Computed values

Compound & Space group & Case & Theory & Remark & Result \\
\hline
Hf3CrAl2C2 & P3m1 & - & r2SCAN+rVV10 & - & mean density of states in a window of roughly ±0.4 eV centred on E$_F$ 0.345 states/eV per atom; spin polarisation near the Fermi level 13.44 %; maximum local spin moment 2.094 Bohr magnetons \\
NiMnN$_2$ & I$\bar{4}$2d & $\mathrm{Cu_{Ni}}$, substitution level 1/8 & GGA-PBEsol & - & mean density of states in a window of roughly ±0.4 eV centred on E$_F$ 0.684 states/eV per atom \\
Y2IrIn & P4/mmm & - & r²SCAN & - & mean density of states in a window of roughly ±0.4 eV centred on E$_F$ 0.526 states/eV per atom \\
Pt$_2$Co$_4$TaTi & Pmm2 & neutral $\mathrm{Ti_{Ta}}$, 32-atom supercell & r²SCAN & doubtful & mean density of states in a window of roughly ±0.4 eV centred on E$_F$ 0.501 states/eV per atom; spin polarisation near the Fermi level -75.16 %; net μ$_{spin}$ per cell 11.98 Bohr magnetons; maximum local spin moment 1.460 Bohr magnetons \\
Zn$_2$Pd$_9$Hf & P4/mmm & $\mathrm{Ga_{Zn}}$, substitution level 1/4 & HSE & - & mean density of states in a window of roughly ±0.4 eV centred on E$_F$ 0.540 states/eV per atom \\
Ni$_2$B & I4/mcm & $\mathrm{Cd_{Ni}}$, substitution level 1/16 & HSE12 & - & mean density of states in a window of roughly ±0.4 eV centred on E$_F$ 0.304 states/eV per atom \\
Cu$_2$ScCaGe$_2$ & P$\bar{3}$m1 & $\mathrm{Ga_{Ge}}$, dopant: Ga, 25% & r²SCAN & - & mean density of states in a window of roughly ±0.4 eV centred on E$_F$ 0.346 states/eV per atom \\
Ta2MoN3 & P-6m2 & C substituting for N (next to 6 Ta), 1 in 12 & mBEEF & - & mean density of states in a window of roughly ±0.4 eV centred on E$_F$ 0.269 states/eV per atom \\